DFT results

r2SCAN-L predicts that orthorhombic PtFeCa4O8 [Cmmm] has a net magnetic moment of 0.28 μB/atom.
MGGAC predicts that the tetragonal AlFe2Si(110) surface [P4/mmm] (film thickness 7.9 Å) has a net magnetic moment of 0.54 μB/atom.
GGA-PBEsol gives a slab model of the (0001) surface of Ni2Co (approx. thickness: 12 Å, orientation: {111} (parent cubic basis), substitution: Pt for outermost Ni) a net magnetic moment of 0.87 μB/atom.
GGA-PBEsol gives the orthorhombic Co5Fe2Ge(100) surface [Pbam] (film thickness 7.3 Å) a net magnetic moment of 1.49 μB/atom.